Computed values

| crystal | system | theory | remark | result | measured |
|---|---|---|---|---|---|
| HfSn2S4Se2 | sheet | PBE | doubtful | ionization potential 6.4 eV | - |
| B1 HfC | (001) facet, 13.8 Å film | PBEsol | - | surface energy 2.0 J/m2 | HfC (phase not stated): mean surface energy 2.13 J/m² (1723 K, multiphase equilibrium) |